PBEsol gives a neutral tin-site vacancy (V_Sn) in AuSn₂ (Fm3̄m) (24-atom cell) a mean outward displacement of first-shell atoms from the defect site of 0.029 Å and a maximum atomic displacement in the host lattice of 0.162 Å. PBE predicts that GeSi₂C₂Sn(100) (I4̄m2) (7.0 Å film) has a specific surface energy of 1.2 J m⁻². r²SCAN predicts that a neutral tungsten-site vacancy (V_W) in Li₂SnWO₆ (R3) (40-atom cell) has a theoretical maximum gap around the Fermi energy of 1.370 eV and a theoretical energy of the lowest unoccupied state relative to the highest occupied state of 1.113 eV. PBEsol+D3(BJ) gives a sheet of BiInTe3 (C2/m) (1 layer) (remark: doubtful: it includes the strain energy of another functional's geometry) an energy of cleavage of 0.8 J m⁻². vdW-DF-cx gives a 2D sheet of WMoTe₄ (Pm) (1 layer) an average DOS within approximately ±0.2 eV of the Fermi level of 0.192 states/eV per atom. PBEsol gives the (10-11) surface of Ni3Au2 (R-3m) (9.4 Å film) an average distance from each atom to its closest neighbor of 2.468 Å, a distance between the top and bottom atomic planes of the slab of 8.917 Å and a shortest interatomic contact of 2.303 Å. PBE+D3(BJ) predicts that NaSbSeTe(112̄0) (R3m) (4.2 Å film) has a theoretical bandgap energy of 1.6 eV. PBEsol gives a neutral tellurium-site vacancy (V_Te) in CdTe (32-atom cell) a theoretical maximum gap around the Fermi energy of 1.128 eV and a theoretical energy of the lowest unoccupied state relative to the highest occupied state of 1.128 eV. In the lab, undoped CdTe (F-43m) shows a band gap of 1.56 eV (0 K). HSE06 predicts that PbSbO₂Br(100) (I4mm) (3.9 Å film) has an ionization energy of 6.4 eV. PBE predicts that a manganese substitutional on zinc (Mn_Zn) (site 2 of 3) in MgZn₃O₄ (Cm) (1 in 12) has a net μ_spin per cell of 4.969 Bohr magnetons and a maximum local spin moment of 3.844 Bohr magnetons. PBEsol predicts that Sc₃Al₂N₅(100) (C2/m) (13.2 Å film) has a conduction band minimum below the vacuum level of 3.2 eV. PBEsol gives a neutral molybdenum-site vacancy (V_Mo) in NbMoS₄ (P6̄m2) (24-atom cell) an average DOS within approximately ±0.4 eV of the Fermi level of 0.713 states/eV per atom. LAK predicts that Cs2PO3F (Pnma) has an electron band mass of 0.45 mₑ. PBE predicts that Zn₂SeTe (Pmn2₁) has a theoretical lowest direct band-gap energy E_dir of 0.852 eV. In experiments on ZnSe0.5Te0.5 (alloy, F-43m), the band gap is 2.12 eV. r²SCAN gives Cd2Hg3Se2Te3 (Cm) a cell volume per atom of 33 Å^3/atom. r²SCAN gives a copper substitutional on zinc (Cu_Zn) (site 5 of 5) in ZnS (Cm) (1 in 15) (remark: doubtful: the moment doesn't fit the electron count, so bands are partly filled on this k-mesh) a theoretical maximum gap around the Fermi energy of 2.337 eV and a theoretical energy of the lowest unoccupied state relative to the highest occupied state of 0.000 eV. Measurements on undoped ZnS (zincblende, F-43m) find a band gap of 3.54 eV (300 K, direct).